{"formula": "calcium stannate", "case": "(110) slab, thickness t ≈ 12 Å (ordered-cell indices), Pb substitution at the outermost Ca sites", "xc": "HISS", "ionization energy [eV]": 7.1}
{"formula": "cubic cadmium oxide (111)", "sg": "Pm-3n", "case": "3.6 Å thick", "xc": "r2SCAN", "ionization energy [eV]": 6.1}
{"formula": "monoclinic AlN7Sc6 (001)", "sg": "C2/m", "case": "13.8 Å thick", "xc": "mBEEF", "ionization energy [eV]": 3.9}
{"formula": "trigonal BiCl6CsMn (11-20)", "sg": "P312", "case": "13.7 Å thick", "xc": "PBEsol", "ionization energy [eV]": 5.7}
{"formula": "monoclinic HfS2Se2Zr", "sg": "C2/m", "case": "isolated sheet, number of layers: 2", "xc": "r²SCAN+D3(BJ)", "ionization energy [eV]": 6.2}
{"formula": "tetragonal BaIn2Te4 (101)", "sg": "P4/nbm", "case": "13.6 Å thick", "xc": "vdW-DF3-opt2", "ionization energy [eV]": 5.4}
{"formula": "monoclinic iridium diphosphide (010)", "sg": "P2_1/c", "case": "11.6 Å thick", "xc": "r2SCAN", "ionization energy [eV]": 5.3}
{"formula": "monoclinic Cu2HfSe4Tl2 (010)", "sg": "C2/m", "case": "3.8 Å thick", "xc": "PBEsol", "ionization energy [eV]": 5.3}